First-principles data

Calculations on Mn2Cu9Bi3 (space group Amm2) with DFT (PBE) yield a mean atomic volume of 16.5 Å3/atom. With DFT (PBE), we obtain for a 2D form of WSeS (tungsten sulfoselenide) (uniaxial ε = +0.75% along the shortest lattice translation) a mean distance to the closest neighbouring atom of 2.461 Å, a thickness d from the bottommost to the topmost atom of 3.460 Å, a shortest bond length from W to its first coordination sphere of 2.412 Å, a distance from tungsten to the furthest atom in its first coordination sphere of 2.564 Å and an in-plane strain perpendicular to the loading direction of -0.150 %.